AlAs₂Ga₂Sb (P3m1) by PBE (remark: doubtful) => isotropic shear modulus μ (Hill approximation) 30.24 GPa, Young's modulus (Voigt–Reuss–Hill average) 77.11 GPa, C11 99.21 GPa, C12 44.41 GPa, C13 27.51 GPa, C33 116.9 GPa
AgP2VSe6 (C2), sheet, 1 layer by rev-vdW-DF2 (remark: doubtful: the cells may differ in a second way, such as a distortion that only some of them made, so their differences needn't come from the stated change) => ΔH_f -0.17 eV atom⁻¹